r2SCAN gives cubic V-W-Mo-Cr compound VWMoCr (space group F-43m) a theoretical fundamental gap including spin–orbit effects of 0.00 eV.
r2SCAN gives cubic barium ytterbium iridium oxide Ba2YbIrO6 (space group Fm-3m) a theoretical fundamental gap including spin–orbit effects of 0.00 eV.